Simulation summary

MoVN2 (space group P-6m2) by DFT-PBE → lattice constant a 2.822 Å, lattice constant c 5.474 Å, density 7.693 g/cm³, mean distance to the nearest neighbour 2.113 Å, shortest distance between two atoms 2.099 Å